- Mg4CoCu3 (P4/mmm): HSE06 hybrid DFT K0 65 GPa
- orthorhombic Cd4MgS4Te (Imm2, #44): DFT (PBEsol) K0 56 GPa
- hexagonal ZrNi6Ge6 (P6/mmm, #191): MACE-MPA-0 (machine-learned potential) K0 149 GPa
- Ni5Pd2Zn (I4/mmm): MACE-MPA-0 (machine-learned potential) K0 174 GPa
- monoclinic Sr3CuRuO6 (C2/c, #15): PET-OMat-S (machine-learned potential) K0 98 GPa
- tetragonal Ta2Ir (I4/mmm, #139): DFT (PBEsol) K0 259 GPa
- tetragonal Mg2HgZnS4 (I-42m, #121): PET-OMat-S+D3(BJ) (machine-learned potential) K0 62 GPa
- cubic MgMnCoPt (F-43m, #216): r2SCAN meta-GGA K0 112 GPa
- hexagonal Zr2CrN (P63/mmc, #194): PET-OMat-S (machine-learned potential) (remark: not the ground state) K0 107 GPa
- hexagonal Au2Ge3 (P63/mmc, #194): DFT (PBEsol) K0 101 GPa
- tetragonal Sr2Ca2Sb2Se (I4/mmm, #139): MACE-MPA-0 (machine-learned potential) K0 32 GPa
- tetragonal CuHg2AlSe4 (I-42m, #121): PET-OMat-S (machine-learned potential) K0 51 GPa
- hexagonal Fe2GaC (P-6m2, #187): PET-OMat-S (machine-learned potential) K0 165 GPa
- Rb2LiAlH6 (Fm-3m): r2SCAN meta-GGA K0 30 GPa
- orthorhombic Cr3Zn (Cmmm, #65): SevenNet-0 (machine-learned potential) K0 192 GPa
- monoclinic La3GeS2 (C2/c, #15): PET-OMAD-S (machine-learned potential) K0 71 GPa
- Nb3Ru4In (R-3m): PET-MAD-S 1.6 (machine-learned potential) K0 182 GPa
- tetragonal Co2PtAl3 (P4/mmm, #123): r2SCAN meta-GGA K0 202 GPa
- SrLa2Te2F4 (I4/mmm): r2SCAN meta-GGA K0 71 GPa
- cubic LiPbBr3 (Pm-3m, #221): HSE06 hybrid DFT K0 20 GPa
- K2ZnSnSe4 (I-42m): DFT (PBEsol) K0 24 GPa
- tetragonal Zn2SSe (I-42d, #122): DFT (PBEsol) K0 72 GPa
- monoclinic MnCoPd2Ni2 (P2/m, #10): r2SCAN meta-GGA K0 171 GPa
- monoclinic Mg3CdHf4Co6 (Pm, #6): PET-OMat-S (machine-learned potential) K0 109 GPa
- monoclinic Ge8Bi2AsP3 (Pm, #6): MACE-MPA-0 (machine-learned potential) K0 57 GPa
- Ag3TeSe3Br (R3m): DFT (PBEsol) K0 39 GPa
- tetragonal MgLi2TiS4 (I-42m, #121): r2SCAN meta-GGA K0 42 GPa
- Ta7Li6 (R-3m): PET-OMAD-S (machine-learned potential) K0 97 GPa
- hexagonal CoNiPd2 (P-6m2, #187): EAM (force field) K0 164 GPa
- PrMgPO (R-3m): MACE-MPA-0 (machine-learned potential) K0 92 GPa
- orthorhombic HfMnCoPt (Pmmm, #47): DFT (PBEsol) K0 193 GPa
- Hg2Cd2S3Te (P4mm): MACE-MPA-0 (machine-learned potential) K0 49 GPa